Computed values

Calculations on W-site Ta in amorphous W39Si23N38 (average over sites) with RPBE on r2SCAN geometries (remark: not checked against measurements; a learned potential made the glass; sites were chosen for an easy hop of the host's atom) yield an E_bind to an adjacent W vacancy (> 0 for attraction) of -0.12 eV, a migration energy for exchange with a neighbouring W vacancy of 1.24 eV and a ΔE_a vs W self-diffusion, vacancy hop (barrier difference − binding) of 0.07 eV. Calculations on a Ga atom (neighbours O at 1.90, 1.92, 1.95 and 2.07 Å; H at 1.60 Å; nearest metal Ga at 2.95 Å; 1.6 Å from the defect) at interstitial H (charge -1; as H on metal; nearest metals Ga at 1.6 Å, Ga at 2.3 Å, Ga at 3.0 Å, Ga at 3.1 Å and Ga at 3.2 Å) in amorphous Ga2O3 with r2SCAN (remark: such values missed their lab check; a learned potential made the glass; usually not the lowest form at this charge) yield a ⁷¹Ga quadrupole coupling constant (C_Q) of -19.5 MHz and an EFG asymmetry parameter η of 0.64. With DD-r2SCAN, we obtain for Co on Mg's site in MgO (Fm-3m) (net spin 0 μB at charge +1 and 1 μB at charge 0, in a metastable form at charge 0) (remark: the spin is unsure; a lower electronic state was found; such values missed their lab check) a vertical PL energy, conduction band electron captured by the defect at q = +1 of 3.77 eV, a vertical photoionisation energy for electron release from charge state 0 of 7.38 eV, a vertical photoluminescence energy for hole capture at charge 0 of 1.24 eV and a vertical photoionisation energy for hole release from charge state +1 of 4.85 eV. Calculations on the reaction Al(N(CH3)2)2(hfac)* → Al(N(CH3)2)2* + hfac* on Al/Cu-terminated η2-CuAl(001) (axes b < c < a) (hfac: hexafluoroacetylacetonate) with rev-vdW-DF2 (remark: this method puts whole depositions too far uphill) yield a Δ_rE for separately adsorbed species of 0.16 eV. Calculations on an O atom (neighbours Ga at 1.86 Å (which has 5 O), Ga at 1.90 Å (4 O), Zn at 2.04 Å (4 O), Zn at 2.17 Å (4 O)) in amorphous Ga-Zn-O with Ga:Zn = 1:5 (defect-free, melt-quenched sample 6, broadened by 1 eV, energy scale aligned to the experimental peak of ZnO) with r2SCAN with a full core hole (remark: not checked against measurements; a learned potential made the glass) yield a cross section at the 1st of 3 maxima in the O K-edge NEXAFS spectrum of 1.43 Mb, an O K-edge absorption cross section at the 2nd of 3 peaks of 0.55 Mb and a photoabsorption cross-section σ at the 3rd of 3 O K-edge peaks of 0.52 Mb. Calculations on O_{N} in disilicon dinitride oxide (Cmc21, no. 36) (M_tot = 0 μ_B at q = -1, M_tot = 1 μ_B at q = -2, metastable state at q = -1) with DD-r2SCAN (remark: one charge is never the lowest (negative U)) yield a (-/2-) double acceptor level above the valence band of 6.91 eV and a (-/2-) double acceptor level below the conduction band of 1.14 eV. With r2SCAN+rVV10, we obtain for the band of the skeletal bend at CH bonded to two C and Rh (mixed with the antisymmetric Rh-C stretch of CH bonded to two C and Rh; Rh-C stretch of CH bonded to two C and Rh; the 3rd highest in wavenumber of 3 such; one mode per cell) at the reacting site after the step RuCp2 → Ru(C5H5)* + C5H5* on bare Rh(111) (1.0 nm² cell) (remark: not checked against measurements; the product may have lower forms) an infrared band strength per cell for out-of-plane polarisation of 0.0 km/mol. With r2SCAN, we obtain for amorphous HfSiO4 with one added Au atom (in the 0 charge state, mean over the most stable site of each cell) (remark: a learned potential made the glass) a Bader charge of Au of 0.01 e and a net spin moment of 1 μB. Calculations on the gas-phase ligand exchange Hf(N(CH3)2)3Cp + BH3 → HfH(N(CH3)2)2Cp + BH2N(CH3)2 with ωB97X-D3(BJ) yield a ΔS_rxn at 298 K and 1 bar of 11.7 J/(mol K) and a ΔZPE of reaction of 10.2 kJ mol⁻¹. With PBEsol on HSE06 geometries, we obtain for Na_{In} in zinc-blende indium(III) phosphide (charge -1, spin 1/2, about C3v symmetry, nucleus: P with 3 In at 2.55 to 2.56 Å and 1 Na at 2.79 Å, with the most spin) a N↑ − N↓ in the atom's Voronoi cell of 0.435 electrons. With r2SCAN, we obtain for the Ag_{Zn}-S_{O} complex in wurtzite zinc(II) oxide (most favourable atomic arrangement for each defect charge) (remark: its two charges lie on unlike sites or axes; one charge would lose its carrier to a band; not checked against measurements) a (3+/0) transition level above the valence band of -0.28 eV, a rate of change with pressure of E_T − E_V for the (+3/0) level of -24 meV/GPa and a pressure coefficient of E_C − ε(+3/0) of 34 meV/GPa. With HSE06, we obtain for a V_N–F complex near the Si3N4/polar GaN interface (1.2 Å inside the a-Si3N4 layer, measured from interface 1 with the Ga-face (0001) of GaN) (remark: one site in one model; this method missed its lab check) a one third of the trace of the 29Si hyperfine tensor A, atom with the most spin, charge state +1 of -615.1 MHz.